Simulation summary

C1 Si11 (P3m1), As on the Si site (site 4 of 11), 9.09% As; vdW-DF-cx; density of states within about 0.4 eV of the Fermi level: 0.273 states/eV per atom
Hf3 O8 Sn1 (C2/m), neutral O-site vacancy (site 2 of 3), 36-atom cell; GGA-PBEsol; calculated widest gap near the Fermi level: 2.067 eV; calculated gap between filled and empty levels: 2.067 eV